Sc2PtO2 (I4/mmm) | WC (remark: doubtful) | DOS near EF (about ±0.2 eV): 0.035 states/eV per atom
Hf2RuSi2 (Immm) | PBEsol | DOS near EF (about ±0.2 eV): 0.480 states/eV per atom | Voigt–Reuss–Hill shear modulus: 106.4 GPa | E_Hill: 269.1 GPa | Hill-averaged Poisson ratio: 0.265 | isotropic aggregate VP: 5.581 km/s | polycrystalline shear wave velocity: 3.157 km/s
Fe2PtPd (P4/mmm), +2.4% biaxial strain in the (001) plane | TPSS | DOS near EF (about ±0.2 eV): 0.742 states/eV per atom | Fermi velocity averaged over the Fermi surface: 3.981 10⁵ m/s | spin polarisation in the vicinity of the Fermi level: -65.07 % | largest local spin magnetic moment μ_spin: 3.048 μB
ScRhPtAu (Pmmm) | HISS | DOS near EF (about ±0.2 eV): 0.494 states/eV per atom | Fermi velocity averaged over the Fermi surface: 4.998 10⁵ m/s | Voigt–Reuss–Hill shear modulus: 86.23 GPa | E_Hill: 224.8 GPa | Hill-averaged Poisson ratio: 0.303 | isotropic aggregate VP: 4.648 km/s
Hf2WPd (P4/mmm), uniaxial strain ε = +3% along [110] | TPSS | DOS near EF (about ±0.2 eV): 0.716 states/eV per atom | Fermi velocity averaged over the Fermi surface: 4.136 10⁵ m/s
discandium carbide (P-3m1), ε_biax = -1% in the (0001) plane | r2SCAN+D3(BJ)-ATM | DOS near EF (about ±0.2 eV): 0.730 states/eV per atom | Fermi velocity averaged over the Fermi surface: 2.229 10⁵ m/s | strain-induced change in total energy: 2.951 meV/atom | average in-plane stress (tensile positive): -2.693 GPa
Ta3Nb2 (R-3m), on the lattice of Ta3Mo2 | LDA | DOS near EF (about ±0.2 eV): 1.228 states/eV per atom
fluorite-type PtSn2, ε_biax = +1.2% in the (110) plane | optB88-vdW | DOS near EF (about ±0.2 eV): 0.401 states/eV per atom | Fermi velocity averaged over the Fermi surface: 8.553 10⁵ m/s | strain-induced change in total energy: 2.348 meV/atom | average in-plane stress (tensile positive): 1.167 GPa
HfZr2 (P6/mmm) | HSE06 | DOS near EF (about ±0.2 eV): 0.512 states/eV per atom | Fermi velocity averaged over the Fermi surface: 3.688 10⁵ m/s
RuIrNi2Al4 (Pmm2) | r2SCAN | DOS near EF (about ±0.2 eV): 0.414 states/eV per atom
ordered Si0.5Ge0.25Sn0.25 (P3m1), -3% equibiaxial strain in (10-10), other strain components zero | HISS+SOC | DOS near EF (about ±0.2 eV): 0.051 states/eV per atom
MgCuSi (P4/nmm) | AM05 | DOS near EF (about ±0.2 eV): 0.276 states/eV per atom